1. (111)-oriented germanium in which every top surface atom carries one H atom, etch step (*Ge)3GeF + HF(g) + HF(g) → (*Ge)2GeF2 + *GeH + HF(g) (HF breaking the Ge-Ge back bond, with a second HF as the proton's relay), supercell cross-section 1.25 nm²: r2SCAN+rVV10 length of the new Ge-F bond in the product 1.76 Å, length of the new Ge-H bond in the product 1.54 Å
2. Si$_{0.5}$Ge$_{0.5}$(100)-(2×1), with one H on each dimer atom, etch step (*Ge)2(*SiH)GeF + HF(g) → (*Ge)(*SiH)GeF2 + *GeH (HF breaking the Ge-Ge back bond), 1.22 nm^2 surface supercell: r2SCAN+rVV10 (remark: one random arrangement of the alloy) length of the new Ge-F bond in the product 1.74 Å, length of the new Ge-H bond in the product 1.54 Å
3. Si(100)-(2×1), with one H on each dimer atom, etch step (*Si)2(*SiH)GeF + HF(g) → (*Si)(*SiH)GeF2 + *SiH (HF breaking the Ge-Si back bond; Ge in place of the reacting Si atom), 1.18 nm² cell: r2SCAN+rVV10 length of the new Ge-F bond in the product 1.74 Å, length of the new Si-H bond in the product 1.49 Å